First-principles data

formula & case & functional & IP [eV] \\
\hline
PtSe$_2$ & two-dimensional structure & GGA-PBE & 5.7 \\
GeTe & two-dimensional structure & HSE06@PBE & 4.1 \\
SnPtS4 & sheet & HSE06@PBE & 6.7 \\
BiSSbTe$_2$ & two-dimensional structure & revPBE & 5.2 \\